First-principles data

In experiments on SrB6 (Pm-3m), a = 4.19 Å (cubic hexaboride).
Task: estimate the DFT-LDA result for SrB6 (Pm-3m).
Answer: lattice parameter along the a axis 4.135 angstrom